Simulation summary

MgCuClBr₃ (space group Cm, monoclinic) was studied in LDA, where its DOS near E_F (about ±0.2 eV) equals 0.811 states/eV per atom and its largest on-site spin moment equals 0.000 μ_B.
a TiTaO₄(100) slab (space group I4̄m2, tetragonal) (7.9 Å slab) was studied in PBEsol, where its DOS near E_F (about ±0.2 eV) equals 0.448 states/eV per atom, its spin polarization around the Fermi energy equals 52.75 % and its largest on-site spin moment equals 0.541 μ_B.